Simulation summary

1. Ti3Co13 [P-6m2], at 16 GPa: r2SCAN (remark: doubtful) density of states within about 0.4 eV of the Fermi level 0.721 states/eV per atom, spin polarisation near the Fermi level -66.98 %, largest spin moment on one atom 1.863 μB
2. C16H10CdN4O2 [P-1]: r2SCAN+D3(BJ) hole mass (harmonic mean over directions) 2.264 m_e
3. intermetallic ScAuAg [I4mm]: HSE06 theoretical band gap 0.0 eV
4. La2GeBr2 [P-3m1], in the La2SiBr2 lattice: rev-vdW-DF2 elastic constant C33 25.95 GPa, elastic constant C44 11.58 GPa, Poisson's ratio (Hill average) 0.263